Crystal & Space group & Method & Remark & Result \\
\hline
SrCaSi & Pnma & DFT (r2SCAN) & - & formation energy from the elements -0.5 eV/atom \\
monoclinic BaIr$_2$As$_2$ & C2/c & DFT (r2SCAN) & - & calculated band-gap energy (incl. SOC) 0.00 eV \\
cubic ordered In$_{0.875}$Al$_{0.125}$As & F-43m & r²SCAN+rVV10 & - & valence-band separation E$_{v1}$ − E$_{v2}$ 0.00 eV \\
monoclinic HfTeO$_5$ & C2/c & hybrid DFT (HSE06) & - & calculated bandgap energy 3.9 eV \\
C32H36Cl2N4O4Ru & P-1 & hybrid DFT (HSE06) & - & calculated bandgap energy 1.9 eV \\
orthorhombic HfPd$_2$Pt$_5$ & Fmmm & DFT (r2SCAN) & - & calculated bandgap energy 0.0 eV \\
Y8ZnTe4S3 & R-3m & r²SCAN+rVV10 & - & average Bader charge of Y 1.66 e; average Bader charge of Zn -2.20 e; average Bader charge of Te -1.45 e; average Bader charge of S -1.76 e \\
Mo2FePt & Pmmm & DFT (r2SCAN) & - & site-averaged Fe spin moment (incl. induced contributions) 1.74 μB \\
V3O5 & P-1 & r²SCAN+U & - & net magnetization 0.71 T \\
Ca2MgSnN & P4/mmm & DFT (r2SCAN) & metallic, and in good metals electrons carry most of the heat & Pugh's ratio B/G 1.34; compressional wave velocity 5.78 km s⁻¹; transverse speed of sound 3.53 km s⁻¹; Debye velocity 3.90 km s⁻¹; Debye characteristic temperature 420 K; theoretical minimum κ$_L$ 0.94 W/m-K \\
orthorhombic MnPO$_4$ & Pnma & r²SCAN+U shifted to the HSE06 gap & - & calculated absorption onset energy minus bandgap 0.13 eV; direct absorption onset at α = 10 μm⁻¹ 3.34 eV; direct-transition absorption coefficient α(589 nm) 0.00 per μm; photovoltaic efficiency limit of a 0.5 μm film from direct optical transitions 9.0 % \\
TiSn2 & I4/mcm & DFT (r2SCAN) & - & electronic density of states N(E$_F$) with SO coupling 0.37 per eV per atom \\